Zn₃Cd₂Se₃Te₂ (R3m) ((112̄0) biaxial strain, ε_∥ = +1%, ε_⊥ = 0) was studied in r²SCAN, where its softest optical mode frequency at q = 0 (negative if unstable) equals 26.12 1/cm.
Within HSE06, In5Ga2N5As2 (R3m) (at 3 GPa) is found to have a calculated E_g of 0.00 eV.
Within LDA, ottemannite Sn₂S₃ ((001) biaxial strain, ε_∥ = -1.5%, ε_⊥ = 0) is found to have a strain energy of 3.440 meV atom⁻¹ and a mean in-plane normal stress in the tension-positive convention of -1.734 GPa.
Ru₃Ta (P6₃/mmc) was studied in LDA, where its ΔH_f equals -0.15 eV atom⁻¹.
CsBaSb (P4/nmm) was studied in PET-OMat-S+D3(BJ) (machine-learned potential), where its ΔH_f equals -0.73 eV atom⁻¹.
Within PBEsol, PtRuMoW (Pmmm) is found to have a bulk elastic modulus of 322 GPa.
Within r²SCAN, GaSc (Cmcm) (remark: without LO-TO splitting) is found to have a maximum zone-center phonon frequency (no LO-TO splitting) of 241 1/cm.
ZnNiPtLa (R3m) was studied in PBEsol, where its basal-plane resistivity due to electron-phonon scattering at 300 K equals 17.91 μΩ cm, its phonon-limited electrical resistivity ρ_c at 300 K equals 40.20 μΩ cm, its λ equals 0.316 and its electron mean free path λ (300 K) equals 7.218 nm.
Sc₄MgC₂S (P6̄m2) was studied in PBEsol (remark: without LO-TO splitting), where its maximum zone-center phonon frequency (no LO-TO splitting) equals 533 1/cm.
Within r²SCAN, ordered In₀.₇₅Ga₀.₂₅N (I4̄2m) (+2% biaxial strain parallel to (001)) is found to have a cell length a of 4.981 angstrom, a unit-cell parameter c of 9.460 angstrom, a density ρ of 6.654 g/cm3, an average nearest-neighbor distance of 2.050 angstrom, a smallest first-neighbour distance of indium of 2.166 angstrom and a longest center-to-vertex distance in the In coordination polyhedron of 2.188 angstrom.
ZnAgKS₂ (P2/c) was studied in PBEsol (remark: doubtful: it relaxed to a cell whose proportions differ from the given one's by over 8%), where its ΔH_f equals -0.73 eV atom⁻¹.
InMn (P4/mmm) was studied in MACE-MPA-0 (machine-learned potential), where its atomic volume equals 17.8 Å3/atom.